{"formula": "Ca₃Se₄Zr", "sg": "P3m1", "xc": "r2SCAN+rVV10", "shear modulus μ [GPa]": 44, "modulus of elasticity [GPa]": 109}
{"formula": "Li₂Lu₃Si₃", "sg": "Cmcm", "xc": "DFT (r2SCAN)", "shear modulus μ [GPa]": 53.6, "modulus of elasticity [GPa]": 128}
{"formula": "Cs2KMoOF5", "sg": "I4mm", "xc": "DFT (r2SCAN)", "shear modulus μ [GPa]": 19, "modulus of elasticity [GPa]": 48}
{"formula": "Co₈Sn", "sg": "I4/mmm", "xc": "DFT-PBEsol", "shear modulus μ [GPa]": 93, "modulus of elasticity [GPa]": 242}
{"formula": "AlC₂LiN₄", "sg": "Pbcn", "xc": "DFT (r2SCAN)", "shear modulus μ [GPa]": 48, "modulus of elasticity [GPa]": 125}
{"formula": "Ga₃SbSe₃", "sg": "R3m", "xc": "r2SCAN+rVV10", "shear modulus μ [GPa]": 28, "modulus of elasticity [GPa]": 70}
{"formula": "Mn3Ga2Si4", "sg": "Cmcm", "xc": "DFT (r2SCAN)", "shear modulus μ [GPa]": 111, "modulus of elasticity [GPa]": 257}
{"formula": "CsFeMoO₅", "sg": "P2₁2₁2₁", "xc": "DFT (r2SCAN)", "shear modulus μ [GPa]": 8, "modulus of elasticity [GPa]": 21}
{"formula": "NbRh₄Si₂", "sg": "P4₂/mnm", "xc": "DFT (r2SCAN)", "shear modulus μ [GPa]": 61, "modulus of elasticity [GPa]": 169}
{"formula": "CaCd7Al4As4S8", "sg": "R3m", "xc": "r2SCAN+rVV10", "shear modulus μ [GPa]": 18, "modulus of elasticity [GPa]": 50}
{"formula": "Br₄LiSb", "sg": "P2/m", "xc": "r2SCAN+rVV10", "shear modulus μ [GPa]": 9, "modulus of elasticity [GPa]": 22}
{"formula": "Cu2Mg3MnV4O16", "sg": "C2/m", "xc": "r2SCAN+U", "shear modulus μ [GPa]": 58, "modulus of elasticity [GPa]": 150}
{"formula": "AgAsCu₂S₄", "sg": "I-42m", "xc": "DFT (r2SCAN)", "shear modulus μ [GPa]": 25, "modulus of elasticity [GPa]": 67}
{"formula": "Cr₂MnTe₆V", "sg": "R-3", "xc": "DFT (r2SCAN)", "shear modulus μ [GPa]": 23, "modulus of elasticity [GPa]": 58}
{"formula": "Pd2PtCuHg2", "sg": "P4mm", "xc": "DFT (r2SCAN)", "shear modulus μ [GPa]": 42, "modulus of elasticity [GPa]": 115}
{"formula": "Ti2O3", "sg": "Pbcn", "xc": "r2SCAN+U", "shear modulus μ [GPa]": 89, "modulus of elasticity [GPa]": 235, "experimental value": "Ti2O3 (R-3c): shear modulus = 94.5 GPa"}
{"formula": "GaMn₂Pd", "sg": "I4/mmm", "xc": "DFT (r2SCAN)", "shear modulus μ [GPa]": 30, "modulus of elasticity [GPa]": 83}
{"formula": "LaMo₃O₁₂Sr₃", "sg": "P-1", "xc": "r2SCAN+U", "shear modulus μ [GPa]": 54, "modulus of elasticity [GPa]": 141}
{"formula": "VMn2", "sg": "P-3m1", "xc": "DFT (r2SCAN)", "shear modulus μ [GPa]": 77, "modulus of elasticity [GPa]": 181}
{"formula": "Ca₄P₂Te", "sg": "I-42d", "xc": "r2SCAN+rVV10", "shear modulus μ [GPa]": 30, "modulus of elasticity [GPa]": 74}
{"formula": "Mo₁₃Ti₃", "sg": "Amm2", "xc": "DFT (r2SCAN)", "shear modulus μ [GPa]": 102, "modulus of elasticity [GPa]": 269}
{"formula": "Pd2Si", "sg": "P-62m", "xc": "DFT (r2SCAN)", "shear modulus μ [GPa]": 54, "modulus of elasticity [GPa]": 147}
{"formula": "NbV2Ga", "sg": "P42/mmc", "xc": "DFT (r2SCAN)", "shear modulus μ [GPa]": 67, "modulus of elasticity [GPa]": 174}
{"formula": "NdMnGe", "sg": "P4/nmm", "xc": "DFT (r2SCAN)", "shear modulus μ [GPa]": 54, "modulus of elasticity [GPa]": 131}
{"formula": "GeNa₂S₃", "sg": "Cmc2₁", "xc": "DFT (r2SCAN)", "shear modulus μ [GPa]": 11, "modulus of elasticity [GPa]": 30}
{"formula": "BBeNb", "sg": "P-6m2", "xc": "DFT (r2SCAN)", "shear modulus μ [GPa]": 220, "modulus of elasticity [GPa]": 503}
{"formula": "GeMnO₄", "sg": "Pmmm", "xc": "DFT (r2SCAN)", "shear modulus μ [GPa]": 139, "modulus of elasticity [GPa]": 353}
{"formula": "α-Bi2O3", "sg": "P21/c", "xc": "DFT (r2SCAN)", "shear modulus μ [GPa]": 30, "modulus of elasticity [GPa]": 77, "experimental value": "Bi2O3 (β (tetragonal)): Young's modulus = 90 GPa (490 nm film on fused quartz, (021) oriented, nanoindentation)"}
{"formula": "Cs2NaMoCl6 double perovskite", "sg": "Fm-3m", "xc": "r2SCAN+U+rVV10", "shear modulus μ [GPa]": 16, "modulus of elasticity [GPa]": 40}
{"formula": "C₃NbTi₂", "sg": "Pnma", "xc": "DFT (r2SCAN)", "shear modulus μ [GPa]": 211, "modulus of elasticity [GPa]": 506}
{"formula": "MnAl3N4", "sg": "P-4m2", "xc": "DFT (r2SCAN)", "shear modulus μ [GPa]": 102, "modulus of elasticity [GPa]": 261}
{"formula": "CrMoN₂", "sg": "P-1", "xc": "DFT (r2SCAN)", "shear modulus μ [GPa]": 203.6, "modulus of elasticity [GPa]": 497}